Simulation summary

Q: What does r2SCAN with HSE06 band edges give for a substitutional Ni impurity at the B site in c-BN (remark: a charge may not be stable; a further charge may be stable; this method missed its lab check)?
A: The highest stable charge is 2 e.

Task: estimate the HSE06 result for a substitutional I impurity at the S site in 2H-MoS₂ (P6₃/mmc) (remark: this method missed its lab check).
Answer: highest stable charge 1 e

Task: estimate the DD-RSH-CAM result for a substitutional Ru impurity at the Al site in AlSb.
Answer: highest stable charge 1 e and lowest stable charge -2 e

Q: What does DD-RSH-CAM give for a substitutional Ge impurity at the Al site in alpha-Al₂O₃ (R-3c) (remark: a further charge may be stable; this method missed its lab check)?
A: The highest stable charge is 1 e and the lowest stable charge is -3 e.

Q: What does r2SCAN+rVV10 with HSE06 band edges give for a substitutional Zr impurity at the Ge site in Ge₄Se₃S (P-1) (ordered alloy, 2i site coordinated by 1 S and 2 Se, mean distance 2.53 Å) (remark: a lower state may be missing; a further charge may be stable)?
A: The highest stable charge is 2 e and the lowest stable charge is 0.00 e.

Q: What does HSE06 give for a substitutional P impurity at the F site in CaF₂ (Fm-3m) (remark: the carriers may be the host's own; a charge may not be stable)?
A: The highest stable charge is 6 e.

Task: estimate the DD-RSH-CAM result for a substitutional Cl impurity at the Si site in B20 RuSi (remark: a further charge may be stable; this method missed its lab check).
Answer: highest stable charge 1 e and lowest stable charge 0.00 e

Task: estimate the r2SCAN with HSE06 band edges result for a substitutional Ga impurity at the Be site in wurtzite BeO (P6₃mc) (remark: this method missed its lab check).
Answer: highest stable charge 1 e and lowest stable charge -3 e

Task: estimate the r2SCAN with HSE06 band edges result for Tl on a lattice site in Si (remark: a further charge may be stable; this method missed its lab check).
Answer: highest stable charge 0.00 e and lowest stable charge -1 e

Q: What does DD-RSH-CAM give for Mg in an interstitial position in wurtzite CdS (P6₃mc) (remark: a further charge may be stable; a lower state may be missing; this method missed its lab check)?
A: The highest stable charge is 2 e and the lowest stable charge is 0.00 e.

Q: What does DD-RSH-CAM give for Au in an interstitial position in GaN (remark: a lower state may be missing; this method missed its lab check)?
A: The highest stable charge is 1 e and the lowest stable charge is 0.00 e.

Task: estimate the HSE06 result for a substitutional H impurity at the O site in bixbyite In₂O₃ (Ia-3) (remark: a further charge may be stable; this method missed its lab check).
Answer: highest stable charge 1 e and lowest stable charge 0.00 e

Q: What does dielectric-dependent range-separated hybrid r2SCAN give for Mg on In's site in free-standing monolayer InSe?
A: The highest stable charge is 1 e and the lowest stable charge is -1 e.

Q: What does HSE06 give for a substitutional As impurity at the Se site in α-GeSe (remark: not checked against measurements)?
A: The highest stable charge is 0.00 e and the lowest stable charge is -1 e.

Q: What does HSE06 give for As in an interstitial position in tellurantimony (Sb₂Te₃) (remark: a further charge may be stable; a lower state may be missing; this method missed its lab check)?
A: The highest stable charge is 0.00 e and the lowest stable charge is -1 e.

Q: What does DD-RSH-CAM give for Si in an interstitial position in ZnTe (remark: a lower state may be missing; a further charge may be stable; this method missed its lab check)?
A: The highest stable charge is 2 e.

Q: What does r2SCAN with HSE06 band edges give for Cu in an interstitial position in alpha-Ga₂O₃ (remark: a further charge may be stable; a lower state may be missing)?
A: The highest stable charge is 3 e and the lowest stable charge is 0.00 e.

Q: What does DD-RSH-CAM give for a substitutional Cl impurity at the Se site in GeAsSe (Pnna) (remark: a further charge may be stable; this method missed its lab check)?
A: The highest stable charge is 1 e and the lowest stable charge is -1 e.

Task: estimate the r2SCAN with HSE06 band edges result for a substitutional In impurity at the Zr site in zircon (ZrSiO₄) (remark: a further charge may be stable; this method missed its lab check).
Answer: highest stable charge 0.00 e and lowest stable charge -1 e

Q: What does HSE06 give for F in an interstitial position in tungstenite (WS₂) (P6₃/mmc) (remark: a lower state may be missing; this method missed its lab check)?
A: The highest stable charge is 0.00 e and the lowest stable charge is -1 e.

Q: What does r2SCAN with HSE06 band edges give for F in an interstitial position in ferroelectric LiTaO₃ (remark: a lower state may be missing; the guest may have taken a host atom's site)?
A: The highest stable charge is 3 e.

Task: estimate the DD-RSH-CAM result for interstitial Co in MgO (Fm-3m) (remark: a lower state may be missing; a further charge may be stable; this method missed its lab check).
Answer: highest stable charge 3 e

Q: What does DD-RSH-CAM give for a substitutional F impurity at the O site in HfZrO₄ (P2₁) (ordered alloy, substitution at a 2a site surrounded by 2 zirconium, 1 hafnium and 1 oxygen atoms, on average 2.21 Å away) (remark: this method missed its lab check)?
A: The highest stable charge is 1 e.

Task: estimate the DD-RSH-CAM result for C in an interstitial position in In₃AlAs₄ (P-43m) (ordered alloy) (remark: a charge may not be stable; a lower state may be missing; this method missed its lab check).
Answer: highest stable charge 2 e